Simulation summary

rSCAN predicts that Al7N3Sb4 (R3, #146) has an electron band mass of 0.44 m0.
WC gives Cd3Be3Se2Te4 (P3m1, #156) (remark: doubtful: the gap is so narrow that the bands may be inverted) an electron band mass of 0.09 m0.
TASK predicts that Sr2Ba2AsSbCl2 (P2/m, #10) has an electron band mass of 0.48 m0.
DFT (PBEsol) gives GaAuTi (F-43m, #216) an electron band mass of 0.69 m0.
hybrid DFT (HSE06) predicts that Zn6SeTe5 (P3m1, #156) has an electron band mass of 0.16 m0.
SCAN gives SnFeMnNb (F-43m, #216) an electron band mass of 0.37 m0.
DFT (LDA) predicts that AlInCaCl4F2 (C2, #5) has an electron band mass of 1.13 m0.
DFT (r2SCAN) gives Au2ThRb2Se4 (C2/m, #12) an electron band mass of 0.32 m0.
DFT (r2SCAN) gives MgRbSbBr6 (P312, #149) (remark: doubtful: two programs disagree under PBEsol) an electron band mass of 1.13 m0.
DFT (r2SCAN) predicts that K4BaSnSe2Te2 (Pm) has an electron band mass of 0.79 m0.
DFT (PBEsol) gives MgZn3Te3Se (Amm2) an electron band mass of 0.09 m0.
DFT (PBEsol) gives MgZn5CdSe7 (Cm) an electron band mass of 0.10 m0.